DFT results

Compound & Space group & System & Functional & Result \\
\hline
Ba2BiSbO6 & C2/m & - & SevenNet-0 (machine-learned potential) & energy per atom referenced to the Fm-3m structure -8.43 meV per atom \\
InSbSe₃ & - & two-dimensional (2D) nanosheet & SevenNet-l3i5 (machine-learned potential) & heat of formation -0.38 eV atom⁻¹ \\
HfZrSn2Se8 & - & sheet & optB88-vdW & WF 6.10 eV \\
WHfSi₂O₈ & Imm2, #44 & +2% (001) biaxial strain, out-of-plane dimension fixed & r2SCAN & direction-averaged in-plane stress σip (positive for tension) 10.06 GPa \\